First-principles data

HISS run on interstitial O defect in the near-interface region of a SiO2/4H-SiC(11-20) stack, 1.0 Å into the amorphous SiO2 from interface 2, bonded to 2 Si at charge +2, bonded to 2 Si at charge -2 (remark: one site in one model; a metastable level in HSE06; its rebonding leaves an atom further out short of a bond; the same calculation in HSE06 missed its lab check) finished: transition level above valence band of 4H-SiC (0/-1) = 3.51 eV, transition level above valence band of 4H-SiC (-1/-2) = 2.28 eV